Simulation summary

Crystal, Space group, Method, Volume per atom [Å³/atom]
CaCu2, #191, r²SCAN, 19.3
MnHfO3, #62, r2SCAN+U, 11.8